Computed values

amorphous In-Ga-Zn oxide (In:Ga:Zn = 4:1:1), In atom (bonded to 6 O; 3.37 Å from the defect) at an O vacancy holding one H (charge -1; as H on metal; the missing O was bonded to 3 In; nearest metals In at 1.4 Å, In at 2.2 Å, In at 2.6 Å, In at 3.6 Å and Ga at 3.8 Å)
functional: r2SCAN meta-GGA
remark: such values missed their lab check, which had only other elements; a learned potential made the glass; metals trap two of the electrons, and in HSE06 such forms are almost never as stable as charge +1; includes a lasting rearrangement of the glass
quadrupole coupling C_Q of ¹¹⁵In: -160 MHz
field-gradient asymmetry η: 0.72

non-crystalline In–Ga–Zn oxide with [In]:[Ga]:[Zn] = 3:2:1, In atom (bonded to 6 O; 2.61 Å from the defect) at interstitial H (charge -1; as a hydroxyl; nearest metals In at 2.5 Å, In at 2.6 Å, Ga at 2.6 Å, In at 2.6 Å and In at 2.8 Å)
functional: HSE06 on r2SCAN geometries
remark: such values missed their lab check, which had only other elements; a learned potential made the glass; it may ionize in a larger cell; metals trap two of the electrons, and in HSE06 such forms are almost never as stable as charge +1
quadrupole coupling C_Q of ¹¹⁵In: 303 MHz

a-InZnO (In:Zn = 5:1), In atom (bonded to 5 O; 3.71 Å from the defect) at an O vacancy (charge +2; the missing O was bonded to 3 In and 1 Zn; nearest metals Zn at 2.1 Å, In at 2.4 Å, In at 2.5 Å, In at 2.6 Å and In at 3.1 Å)
functional: LAK on r2SCAN geometries
remark: such values missed their lab check, which had only other elements; a learned potential made the glass
quadrupole coupling C_Q of ¹¹⁵In: 202 MHz

a-InGaO (In:Ga = 2:1), In atom (bonded to 6 O; 3.23 Å from the defect) at an O vacancy holding one H (charge +1; as H on metal; the missing O was bonded to 2 In and 1 Ga; nearest metals Ga at 1.9 Å, In at 2.1 Å, In at 2.4 Å, Ga at 3.0 Å and In at 3.1 Å)
functional: LAK on r2SCAN geometries
remark: such values missed their lab check, which had only other elements; a learned potential made the glass
quadrupole coupling C_Q of ¹¹⁵In: 283 MHz

non-crystalline In–Ga–Zn oxide with [In]:[Ga]:[Zn] = 10:1:1, In atom (bonded to 5 O and 1 H; to 5 O without the defect; 2.12 Å from the defect) at interstitial H (charge -1; as H on metal; nearest metals In at 1.9 Å, In at 2.1 Å, Ga at 2.3 Å, Ga at 2.6 Å and In at 2.8 Å)
functional: HSE06 on r2SCAN geometries
remark: such values missed their lab check, which had only other elements; a learned potential made the glass; usually not the lowest form at this charge
quadrupole coupling C_Q of ¹¹⁵In: -223 MHz

non-crystalline In–Ga–Zn oxide with [In]:[Ga]:[Zn] = 2:1:2, In atom (bonded to 5 O; 3.60 Å from the defect) at an O vacancy holding one H (charge +1; as H on metal; the missing O was bonded to 1 Ga and 3 Zn; nearest metals Zn at 2.0 Å, Zn at 2.2 Å, Ga at 2.3 Å, Zn at 2.7 Å and Zn at 3.3 Å)
functional: LAK on r2SCAN geometries
remark: such values missed their lab check, which had only other elements; a learned potential made the glass
quadrupole coupling C_Q of ¹¹⁵In: -231 MHz

a-InGaO (In:Ga = 3:1), In atom (bonded to 6 O; 3.91 Å from the defect) at an O vacancy (charge 0; the missing O was bonded to 3 In and 1 Ga; nearest metals In at 1.5 Å, In at 2.4 Å, Ga at 2.5 Å, In at 2.6 Å and In at 2.8 Å)
functional: LAK on r2SCAN geometries
remark: such values missed their lab check, which had only other elements; a learned potential made the glass; it may ionize in a larger cell; includes a lasting rearrangement of the glass; the sign means little, as η is near 1
quadrupole coupling C_Q of ¹¹⁵In: 163 MHz

a-InZnO (In:Zn = 2:1), In atom (bonded to 6 O at 2.10 to 2.54 Å), quenched structure 5, no defects
functional: r2SCAN meta-GGA
remark: such values missed their lab check, which had only other elements; a learned potential made the glass
quadrupole coupling C_Q of ¹¹⁵In: 171 MHz
field-gradient asymmetry η: 0.19

non-crystalline In–Ga–Zn oxide with [In]:[Ga]:[Zn] = 5:1:6, In atom (with a share of the trapped electrons; neighbours O at 2.10, 2.13, 2.22 and 2.27 Å; nearest metal Zn at 2.84 Å; 2.43 Å from the defect) at an O vacancy holding one H (charge -1; as H on metal; the missing O was bonded to 1 In and 2 Zn; nearest metals Zn at 1.9 Å, Zn at 2.0 Å, In at 2.4 Å, In at 2.7 Å and Zn at 2.8 Å)
functional: r2SCAN meta-GGA
remark: such values missed their lab check, which had only other elements; a learned potential made the glass; metals trap two of the electrons, and in HSE06 such forms are almost never as stable as charge +1
quadrupole coupling C_Q of ¹¹⁵In: 197 MHz
field-gradient asymmetry η: 0.41

InGaZnO4 in the amorphous state, In atom (bonded to 6 O; 3.77 Å from the defect) at an O vacancy with one H 4.0 Å away (charge -1; as H on metal; the missing O was bonded to 1 In, 1 Ga and 1 Zn; the metals nearest to the vacant site are Ga at 1.4 Å, In at 1.7 Å, Zn at 2.2 Å, Zn at 3.3 Å and In at 3.5 Å)
functional: HSE06 on r2SCAN geometries
remark: such values missed their lab check, which had only other elements; a learned potential made the glass; metals trap two of the electrons, and in HSE06 such forms are almost never as stable as charge +1
quadrupole coupling C_Q of ¹¹⁵In: -276 MHz

amorphous In-Ga-Zn oxide (In:Ga:Zn = 5:1:3), In atom (with a share of the trapped electrons; neighbours O at 2.07, 2.17, 2.21 and 2.23 Å; nearest metal Zn at 3.04 Å; 1.83 Å from the defect) at an O vacancy with one H 3.8 Å away (charge -1; as H on metal; the missing O was bonded to 1 Ga and 2 Zn; the metals nearest to the vacant site are In at 1.6 Å, In at 1.8 Å, Zn at 1.9 Å, Zn at 3.5 Å and In at 3.6 Å)
functional: r2SCAN meta-GGA
remark: such values missed their lab check, which had only other elements; a learned potential made the glass; it may ionize in a larger cell; metals trap two of the electrons, and in HSE06 such forms are almost never as stable as charge +1
quadrupole coupling C_Q of ¹¹⁵In: -299 MHz
field-gradient asymmetry η: 0.38

amorphous In-Ga-Zn oxide (In:Ga:Zn = 3:1:1), In atom (bonded to 6 O at 2.11 to 2.25 Å), defect-free, quenched sample 8
functional: r2SCAN meta-GGA
remark: such values missed their lab check, which had only other elements; a learned potential made the glass
quadrupole coupling C_Q of ¹¹⁵In: -120 MHz
field-gradient asymmetry η: 0.25

non-crystalline In–Ga–Zn oxide with [In]:[Ga]:[Zn] = 1:2:1, In atom (bonded to 6 O; 3.01 Å from the defect) at interstitial H (charge +1; as a hydroxyl; nearest metals Ga at 2.5 Å, Ga at 2.5 Å, Zn at 2.9 Å, In at 3.0 Å and In at 4.0 Å)
functional: LAK on r2SCAN geometries
remark: such values missed their lab check, which had only other elements; a learned potential made the glass; includes a lasting rearrangement of the glass
quadrupole coupling C_Q of ¹¹⁵In: 215 MHz

non-crystalline In–Ga–Zn oxide with [In]:[Ga]:[Zn] = 2:1:3, In atom (bonded to 5 O; to 6 O without the defect; 2.50 Å from the defect) at an O vacancy holding one H (charge +1; as H on metal; the missing O was bonded to 2 In and 2 Zn; nearest metals Zn at 1.8 Å, In at 2.0 Å, In at 2.5 Å, Zn at 2.7 Å and In at 3.5 Å)
functional: LAK on r2SCAN geometries
remark: such values missed their lab check, which had only other elements; a learned potential made the glass
quadrupole coupling C_Q of ¹¹⁵In: -203 MHz

a-InZnO (In:Zn = 1:2), In atom (with a share of the trapped electrons; neighbours O at 2.06, 2.18 and 2.23 Å; nearest metal Zn at 2.64 Å; 1.6 Å from the defect) at an O vacancy with one H 4.2 Å away (charge -1; as H on metal; the missing O was bonded to 2 In and 2 Zn; the metals nearest to the vacant site are In at 1.6 Å, Zn at 2.0 Å, Zn at 2.5 Å, In at 3.1 Å and Zn at 3.3 Å)
functional: HSE06 on r2SCAN geometries
remark: such values missed their lab check, which had only other elements; a learned potential made the glass; it may ionize in a larger cell; metals trap two of the electrons, and in HSE06 such forms are almost never as stable as charge +1
quadrupole coupling C_Q of ¹¹⁵In: 363 MHz
field-gradient asymmetry η: 0.69

amorphous In-Ga oxide (In:Ga = 1:1), In atom (bonded to 5 O; to 6 O without the defect; 2.42 Å from the defect) at an O vacancy (charge 0; the missing O was bonded to 3 In and 1 Ga; nearest metals Ga at 1.5 Å, In at 2.0 Å, In at 2.4 Å, In at 2.5 Å and Ga at 3.5 Å)
functional: HSE06 on r2SCAN geometries
remark: such values missed their lab check, which had only other elements; a learned potential made the glass
quadrupole coupling C_Q of ¹¹⁵In: 201 MHz